{"compound": "Li2CdSnS4", "space_group": "I-42m", "method": "DFT (PBEsol)", "average electron effective mass [m_0]": 0.24}